Simulation summary

With r²SCAN+rVV10//rev-vdW-DF2, we obtain for Ti(NH<sub>2</sub>)Cl<sub>4</sub> on the mixed nitrogen/titanium-terminated TiN (100) surface (remark: the same calculation in rev-vdW-DF2 missed its lab check) a ΔE<sub>f</sub> [Ti(s), HCl(g), NH<sub>3</sub>(g), H<sub>2</sub>(g) reference] of -9.89 eV.

With RPBE//rev-vdW-DF2, we obtain for H adatom on Mo(110) already carrying 7.1 NH species/nm² (surface cell area 1.12 nm²) (remark: the same calculation in rev-vdW-DF2 missed its lab check on clean surfaces; the layer has a lower arrangement that the search missed; the search may have missed a lower arrangement of the layer) a formation energy relative to H<sub>2</sub>(g) of -0.41 eV and a ΔE<sub>ads</sub> relative to the clean surface (positive = weaker adsorption) of 0.17 eV.

Calculations on the gas-phase reaction SbH2(SH) → SbH2 + SH with a collision-limit estimate on CCSD(T)//PBE0-D3(BJ) (remark: not checked against measurements) yield an upper-limit estimate of log10(k<sub>∞</sub> / s⁻¹) at T = 200 °C of -9.8, an upper-limit estimate of log10(k<sub>∞</sub> / s⁻¹) at T = 300 °C of -5.1 and an upper-limit estimate of log10(k<sub>∞</sub> / s⁻¹) at T = 400 °C of -1.9.

Calculations on the second intermediate in the aqueous cleavage of the Si-Si bond of SiH2F-SiH3 (a cluster model of silicon) by F⁻ (3 further explicit waters, etchant at 1 mol/L, associative path; at this point: with the bond broken and a new group on the center) with ωB97M-V/SMD//B3LYP-D4 yield an IAO partial charge of the central Si of 1.47 e and an IAO charge on the leaving Si of -0.30 e.

With rev-vdW-DF2, we obtain for Cu(iPr-amd) adsorbed on Al-terminated θ-CuAl2(001) precovered with 21.9 Cu per nm² (1.83 nm² cell, iPr-amd: N,N'-diisopropylacetamidinate) (remark: this method missed its lab check on clean surfaces; the surface itself rearranges; the layer rearranges into a lower form than its reference; the layer is metastable) an adsorption energy (negative values indicate binding) of -4.43 eV and a ΔE<sub>ads</sub> relative to the clean surface (positive = weaker adsorption) of -0.11 eV.

With scalar-relativistic r²SCAN, we obtain for an isolated Se⁰–Kr⁰ atom pair (lowest-energy electronic solution found) an E(next) − E(lowest) for the electron configurations found at R = 2.4 Å of 0.21 eV, an E(next) − E(lowest) for the electron configurations found at R = 2.6 Å of 0.48 eV, an E(next) − E(lowest) for the electron configurations found at R = 2.8 Å of 0.68 eV, an E(next) − E(lowest) for the electron configurations found at R = 3 Å of 0.41 eV, an E(next) − E(lowest) for the electron configurations found at R = 3.25 Å of 0.21 eV and an E(next) − E(lowest) for the electron configurations found at R = 3.5 Å of 0.10 eV.

Calculations on hydrogen interstitial at a screw dislocation with Burgers vector b = 1/2⟨111⟩ in Fe [Im-3m, No. 229] (1/2⟨111⟩ dislocation, line along ⟨111⟩, one defect every 7.4 Å along the dislocation) with r²SCAN on RPBE geometries (remark: this method missed its lab check; functionals differ widely in iron) yield an E<sub>b</sub> to the dislocation, positive if attractive of 0.10 eV.

Calculations on an O atom (bonded to 2 In and 1 Ga; 3.72 Å from the defect) at an O vacancy (charge 0; the missing O was bonded to 2 In and 1 Zn; nearest metals In at 1.8 Å, In at 1.8 Å, Zn at 2.9 Å, Zn at 3.4 Å and Ga at 3.6 Å) in a-InGaZnO<sub>4</sub> with r2SCAN (remark: not checked against measurements; a learned potential made the glass; with the core hole its sign may differ) yield an initial-state O 1s core-level shift (CLS) from the mean O binding energy in the defect-free film of -0.32 eV and an O 1s binding energy shift in the initial-state approximation, relative to the same atom without the defect of -0.32 eV.

Calculations on amorphous In-Ga-Zn-O (In:Ga:Zn = 2:2:1) with HISS (remark: a learned potential made the glass; larger cells give narrower gaps) yield a computed gap with band-tail states included of 3.44 eV.

With HSE06-D3(BJ)//r²SCAN+rVV10, we obtain for the reaction Ru(tmm)(CO)3 → Ru(tmm)(CO)2* + CO (Ru(tmm)(CO)3 = tricarbonyl(trimethylenemethane)ruthenium) on a-SiO<sub>2</sub> with a surface OH coverage of 4.1 per nm² (1.45 nm² supercell) (remark: not checked against measurements; one patch of a glass that a learned potential made; the slab has a lower form) an E(adsorbed products) − E(separated reactants) of 0.75 eV, a reaction energy including product desorption, relative to the separated reactants of 0.82 eV and an energy of desorption of the volatile product of 0.08 eV.

With ωB97M-V//ωB97X-D3(BJ), we obtain for the gas-phase dissociation VOCl3⁻ → VOCl2⁻ + Cl (remark: not checked against measurements; unsure, as CCSD(T) disagrees) a fragmentation energy at 0 K of 3.83 eV.

Calculations on the reaction O-H* + AlMe3 → O-AlMe2* + CH4 (first ligand exchange) on OH-terminated α-Al<sub>2</sub>O<sub>3</sub>(0001) with a bridging-OH coverage of 15.3 per nm² (1.37 nm² surface cell) with RPBE//r²SCAN+rVV10 (remark: r2SCAN+rVV10 missed its lab check on barriers) yield an activation energy from the adsorbed state of 1.06 eV, an apparent barrier referenced to separated reactants of 0.67 eV and a reverse barrier from the adsorbed products of 2.14 eV.

With r²SCAN+rVV10, we obtain for a slab of hexagonal wurtzite Al<sub>0.75</sub>Sc<sub>0.25</sub>N(0001) in contact on both sides with the Zr-terminated surface of short-circuited ZrB<sub>2</sub>(0001) electrodes (film thickness: 8 cation planes, alloy order: zigzag minority-cation chains, electrodes: AlB<sub>2</sub>-type ZrB<sub>2</sub> strained to the film, interfaces: abrupt, single domain) (remark: the same calculation in HSE06 missed its lab check; carriers spilled into the film in r2SCAN+rVV10, so barriers and fields reflect a pinned band edge, not the interface) a Schottky barrier for electrons Φ<sub>Bn</sub> (P away from the contact) of 0.00 eV, an electron barrier height for polarization directed toward the interface of 1.98 eV, a hole injection barrier at the electrode from which the polarization points away of 4.28 eV and a hole SBH at the interface on the head side of the polarization vector of 2.29 eV.

With rev-vdW-DF2, we obtain for the reaction CH3C(CH2)NH2* → CH3C(CH2)NH* + H* on Cu(111) (remark: this method missed its lab check) a reaction barrier measured from the adsorbed reactant of 1.25 eV and a transition-state energy referenced to the vapor-phase reactant of 0.40 eV.

With harmonic transition-state theory on r²SCAN+rVV10//rev-vdW-DF2, we obtain for the reaction RuCp2* → Ru(cyclo[CCHCHCHCH])(Cp)* + H* on Al-terminated RuAl(100) precovered with 22.3 Ru per nm² (surface cell area 1.61 nm²) (remark: the same calculation in rev-vdW-DF2 missed its lab check on clean surfaces' barriers; the barrier may be far too high, as the path may not begin at the reactant's lowest pose; the program warned about an electronic state; the search may have missed a lower arrangement of the layer; may be too fast, as any rise to the separated fragments isn't counted) a reactive sticking coefficient at 300 °C (log10) of 0.0.

With PBEsol on rescaled r²SCAN geometries, we obtain for a free-standing (110) slab, 0.67 nm thick, of W [Im-3m, No. 229] (3 atomic layers thick, top surface covered by an ordered hydrogen overlayer at 7 atoms nm⁻², T = 300 K, current ∥ [1-1-1]) (remark: not checked against measurements) a ballistic conductance per unit width of 10.5 G₀/nm, a G<sub>ballistic</sub>/A of 1.22 ×10¹⁵ S/m², a bulk-normalized ballistic conductance per area of 1.28, a CRTA conductivity divided by the bulk value at identical τ of 0.888 and a G<sub>bal</sub>/G<sub>bal</sub>,clean along the same crystal direction of 0.818.

Calculations on gaseous RuOF3 with ωB97X-D3(BJ) yield a dipole moment of 2.50 D.

With B2GP-PLYP-D3(BJ)//ωB97X-D3(BJ), we obtain for the gas-phase dissociation BCl(OtBu) → B(OtBu) + Cl (remark: not checked against measurements) a 0 K bond dissociation energy of 3.13 eV.

Calculations on the gas-phase ion-pair formation e⁻ + Ti(OMe) → Ti⁺ + OCH3⁻ + e⁻ with CCSD(T)//ωB97X-D3(BJ) (remark: not checked against measurements; a ground state's spin is unsure) yield a thermodynamic threshold energy at 0 K of 9.43 eV.

Calculations on the band of the antisymmetric deformation of CH3 bonded to N (mixed with the antisymmetric deformation of CH3 bonded to C; scissor of CH2 bonded to C and N; 7 modes per cell) at the reacting site after the step N-H* + Hf(NEtMe)4 → N-Hf(NEtMe)3* + HNEtMe on AlN(10-10) with 1 ML NH<sub>2</sub> atop surface Al and 1 ML H atop surface N (one per site) (cell area 0.9 nm²) with r²SCAN+rVV10 (remark: not checked against measurements; noisy force constants; the product may have lower forms) yield an infrared intensity I<sub>⊥</sub> (per cell, field perpendicular to the surface plane) of 3.7 km/mol.

With PBE0-D3(BJ)//ωB97X-D3(BJ), we obtain for gaseous MoCl4(OiPr)⁻ (triplet, anion of: tetrachloro(isopropoxo)molybdenum) (remark: the singlet is spin-contaminated, so the true gap is probably about twice this) a singlet–triplet electronic energy gap (E<sub>S</sub> − E<sub>T</sub>) of 0.35 eV.

Calculations on the hcp Ru(0001) / N-terminated NaCl-structure TiN(111) / hcp Ru(0001) heterostructure, the TiN being 3 atomic planes thick (lowest layer named first, shared in-plane supercell holding 9:7:9 surface cells, peak strain 1.6%, angle between close-packed rows across the lower interface 19°, across the upper 19°) with PBEsol + Landauer transport (remark: the same calculation in r2SCAN missed its lab check on sharp joins of pure metals; an idealized interface) yield a resistance–area product (RA) of 2.60 fΩ m², an average electron reflection coefficient of 81.6 % and a ballistic Landauer conductance per unit area of 0.3134 ×10¹⁵ S/m².

With r2SCAN, we obtain for an In atom (bonded to 4 O; 3.44 Å from the defect) at an O vacancy holding one H (charge +1; as H on metal; the missing O was bonded to 3 In and 1 Ga; nearest metals Ga at 1.8 Å, In at 2.3 Å, In at 2.4 Å, In at 2.8 Å and In at 3.7 Å) in amorphous In-Ga-O with In:Ga = 3:1 (remark: such values missed their lab check, which had only other elements; a learned potential made the glass) a ¹¹⁵In quadrupole coupling C_Q (eQV_zz/h) of -273 MHz and an EFG asymmetry parameter η of 0.41.

With ωB97M-V//ωB97X-D3(BJ), we obtain for the gas-phase dissociation AlMe(iBu) → AlMe + iBu (remark: not checked against measurements) a 0 K bond dissociation energy of 1.59 eV.

Calculations on TiF on the Si-terminated C49-TiSi<sub>2</sub>(021) surface (a < c < b) with rev-vdW-DF2 (remark: this method missed its lab check) yield a formation energy with Ti(s), HF(g) and H<sub>2</sub>(g) as reference states of -2.69 eV.

With PBE0-D3(BJ)//ωB97X-D3(BJ), we obtain for the dissociative attachment process e + SnHI<sub>3</sub> → I⁻ + SnHI<sub>2</sub> in the gas phase (remark: not checked against measurements) a thermodynamic threshold energy at 0 K of -0.49 eV.

With r2SCAN, we obtain for tellurium on a lattice site complexed with carbon in an interstitial position in Si (charge +2, C1 symmetry, local vibrational mode: the 4th highest of 5, mostly of atoms other than the defect's C) a mode KE fraction on one Si (1.80 Å from defect C) of 0.41, a squared amplitude of the normalized mass-weighted eigenvector on a nearby Si atom (larger value of 2 such atoms) of 0.22, a mode kinetic energy fraction on the smaller contributor of 2 nearby Si atoms of 0.14, a KE(defect C)/KE(mode) of 0.06 and a mode KE fraction on one Si (1.91 Å from defect C) of 0.02.

Calculations on an O atom (bonded to 3 In and 1 Zn at 1.94 to 2.25 Å) in amorphous In-Ga-Zn-O (In:Ga:Zn = 5:1:6) (undefected host, quenched structure no. 3) with HSE06 on r²SCAN geometries (remark: such values missed their lab check; a learned potential made the glass; the sign means little, as η is near 1) yield a ¹⁷O quadrupolar coupling constant C_Q of -1.97 MHz.

Calculations on the initial uptake of bis(ethylbenzene)molybdenum after the inhibitor bis(dimethylamino)dimethylsilane (100 Pa; a layer with a one-molecule gap in each cell wherever it stays) on bare TiN(100) versus amorphous SiO<sub>2</sub> with 4.1 OH per nm² (P<sub>prec</sub> = 10 Pa) with transition-state theory on rev-vdW-DF2//r²SCAN+rVV10 (no better than guessing on published processes) (remark: this method missed its lab check on sticking probabilities; first steps on ideal surfaces, not a film's selectivity; one patch of a glass that a learned potential made; the slab has a lower form; this approach missed its lab check on selectivity; uptake on SiO2 is rough; uptake on TiN(100) is rough) yield a decades of uptake selectivity, TiN(100) over SiO<sub>2</sub>, at 150 °C of 20.3 and a decades of uptake selectivity, TiN(100) over SiO<sub>2</sub>, at 250 °C of 16.4.

Calculations on the reaction SiClCH3* → CH3* + SiCl* on Si-terminated IrSi(011) (axes b < a < c) with rev-vdW-DF2 (remark: not checked against measurements) yield a reaction energy with each species adsorbed separately of 0.14 eV.

With r2SCAN, we obtain for an O atom (neighbours Ga at 1.84 Å (which has 5 O), Ga at 1.87 Å (5 O), Ga at 1.90 Å (3 O); 3.86 Å from the defect) at an O vacancy holding one H (charge 0; as H on metal; the missing O was bonded to 3 Ga; nearest metals Ga at 1.8 Å, Ga at 2.0 Å, Ga at 2.2 Å, Ga at 3.2 Å and Ga at 3.3 Å) in a-Ga<sub>2</sub>O<sub>3</sub> (remark: not checked against measurements; a learned potential made the glass; this form is never the stable one in HSE06) an A<sub>iso</sub>(¹⁷O) of -53.3 MHz, a principal value of A(¹⁷O) with the smallest magnitude of -44.8 MHz, a principal ¹⁷O hyperfine coupling constant of intermediate magnitude of -44.9 MHz and a largest-magnitude principal component of the oxygen-17 hyperfine interaction of -70.3 MHz.

Calculations on a vacant gallium site complexed with hydrogen in an interstitial position in CuAu-I ordered GaInAs<sub>2</sub> (ordered phase of the alloy, minimum-energy defect configuration at each q) with r2SCAN (remark: not checked against measurements) yield a lowest diagonal component of the elastic dipole tensor in its principal axes, for charge state -1 and a Fermi level at the valence band edge (positive if it swells the crystal) of -4.9 eV, a P<sub>2</sub> (principal elastic dipole components ordered P<sub>1</sub> ≤ P<sub>2</sub> ≤ P<sub>3</sub>, positive = expansive), q = -1, E<sub>F</sub> = E<sub>VBM</sub> of -1.3 eV and a largest principal elastic dipole component, q = -1, Fermi level referenced to and set at the VBM (positive sign for lattice dilation) of -1.0 eV.